First-principles data

Experimentally, Fe (Im-3m) has a longitudinal speed of sound of 5950 m/s, or 5.95 km/s (293 K), a transverse speed of sound of 3240 m/s, or 3.24 km/s (298 K, Armco iron) and a Debye temperature of 464 K (α). CHGNet 0.3.0 (machine-learned potential) gives bcc iron an aggregate compressional wave velocity V$_{P}$ of 4.226 km s⁻¹, a polycrystalline transverse sound velocity of 1.786 km s⁻¹ and a Debye temperature from elastic constants of 266.1 K.
PET-MAD-S 1.6 (machine-learned potential) gives a two-dimensional structure of FePTe$_{3}$ (in-plane uniaxial ε = +1%, ⊥ shortest lattice translation) a strain-induced change in total energy of 0.736 meV per atom and a uniaxial stress as force per unit width (positive for tension) of 0.639 N/m.